First-principles data

When a surface Ru atom (bonded to 9 Ru, and to S of the adsorbate; 0.9 Å below the adsorbate-free surface's top heavy atom) beside reacted SF4 (split into F3S (on Ru) and F (on Ru)) on Ru(0001) slab with an ordered (2×2) overlayer of O adatoms in threefold hcp positions (¼ monolayer) (coverage 0.99 per nm²) is calculated with RPBE ΔSCF on r²SCAN+rVV10 geometries (remark: its lab check passed, but had no case like this; other products may be lower), the core-level Ru 3d5/2 binding energy (from the Fermi level, calibrated to one measured line) is 279.93 eV and the core-level Ru 3d5/2 binding-energy shift (relative to the substrate's own line) is -0.06 eV.